Simulation summary

Lu2Pd2Sn (space group P4/mbm) by DFT (r2SCAN) => Pd d-band centre (occupied states only) -3.61 eV